Simulation summary

HSE06 hybrid DFT predicts that the point defect v_C in 4H-SiC (4H polytype, charge -1, spin 1/2, on the quasi-cubic site of C, about Cs symmetry, nucleus: C with 4 Si at 1.86 to 1.89 Å, 1.88 Å from the atom with the most spin, mean of 2 alike) has a principal ¹³C hyperfine coupling constant of smallest magnitude of 4.08 MHz, an intermediate-magnitude principal value of the ¹³C hyperfine tensor of 4.34 MHz, a largest-magnitude principal component of the carbon-13 HFC tensor of 9.46 MHz and a core-polarization correction to the ¹³C Fermi-contact hyperfine coupling of -1.20 MHz.